Computed values

tetragonal Ga2AlP2As (I-4m2)
functional: r²SCAN-L
hole conductivity effective mass (directional harmonic mean): 0.251 m₀

monoclinic K2PbI4 (C2/m)
functional: PBEsol
hole conductivity effective mass (directional harmonic mean): 0.907 m₀
isotropic shear modulus μ (Hill approximation): 6.32 GPa
Hill-averaged Young's modulus: 16.06 GPa
Poisson's ratio (Hill): 0.270
vL (polycrystal): 2.127 km s⁻¹

tetragonal AlB4N5 (I-4m2)
functional: LDA
remark: doubtful
hole conductivity effective mass (directional harmonic mean): 0.970 m₀

orthorhombic Pb3S2Se (Immm)
functional: rSCAN
remark: doubtful
hole conductivity effective mass (directional harmonic mean): 0.139 m₀